CaNi3Sb2 (C2/m) by DFT (r2SCAN) -> min. internuclear distance 2.319 Å
TiCo2NiSi2 (P21/m) by DFT (r2SCAN) -> min. internuclear distance 2.208 Å
Sr2Pd2Zn3 (C2/m) by DFT (r2SCAN) -> min. internuclear distance 2.576 Å
K2NbCl2Br4 (C2/m) by DFT (r2SCAN) -> min. internuclear distance 2.387 Å
Pb4STe3 (C2/m) by DFT (r2SCAN) -> min. internuclear distance 3.054 Å
MgZnSi2O6 (C2/c) by hybrid DFT (HSE06) -> min. internuclear distance 1.612 Å
K2Li2ThS4 (C2/m) by hybrid DFT (HSE06) -> min. internuclear distance 2.441 Å
KLiMgO2 (C2/m) by hybrid DFT (HSE06) -> min. internuclear distance 1.916 Å
Ba2CN2I2 (C2/m) by hybrid DFT (HSE06) -> min. internuclear distance 1.230 Å
Au8Ag3 (C2/m) by DFT (r2SCAN) -> min. internuclear distance 2.896 Å
AuBiO2 (P21/m) by DFT (r2SCAN) -> min. internuclear distance 2.021 Å
Fe3Pt4Ni2 (C2/m) by DFT (r2SCAN) -> min. internuclear distance 2.549 Å
LiO2 (Pa-3) by DFT (r2SCAN) (remark: doubtful) -> min. internuclear distance 1.330 Å
Pt2NiCu3 (C2/m) by DFT (r2SCAN) -> min. internuclear distance 2.506 Å
Ca3PdNi (P21/m) by DFT (r2SCAN) -> min. internuclear distance 2.246 Å
Hf2NbWC4 (C2/m) by DFT (r2SCAN) -> min. internuclear distance 2.214 Å
Co2Ni3Al2 (C2/m) by DFT (PBEsol) -> min. internuclear distance 2.331 Å
Mg2Ga2Al3 (C2/m) by DFT (r2SCAN) -> min. internuclear distance 2.505 Å
CaBiS2Cl (C2/m) by DFT (r2SCAN) -> min. internuclear distance 2.598 Å
CaLaInGa (F-43m), (110) surface plane, 8.0 Å film by DFT (r2SCAN) (remark: doubtful: the cell's symmetry or starting geometry may have kept it from a lower structure) -> min. internuclear distance 3.195 Å
KAuI4 (P21/c) by hybrid DFT (HSE06) -> min. internuclear distance 2.638 Å
Ca5ZnIn4 (P4/mmm), (110) surface plane, 5.3 Å film by DFT (r2SCAN) -> min. internuclear distance 3.020 Å
Sr2GeO4 (P21/m) by DFT (r2SCAN) -> min. internuclear distance 1.759 Å
Ca3Ni2Ga3 (C2/m) by DFT (r2SCAN) -> min. internuclear distance 2.352 Å